DFT results

Sr2NbO3N (Aem2) by r2SCANh → E$_{form}$ -2.70 eV atom⁻¹
HfLi$_{2}$TeO$_{6}$ (R3) by DFT-r2SCAN → E$_{form}$ -2.33 eV atom⁻¹
boron nitride (P6$_{3}$/mmc) by r2SCAN+rVV10 → total magnetic moment per atom 0.00 μB/atom
ordered Ac$_{2}$Te$_{2.5}$S$_{0.5}$ (P2$_{1}$/m) by r2SCAN+rVV10 → theoretical density 7.23 g/cm3, cohesive energy of the solid 5.08 eV atom⁻¹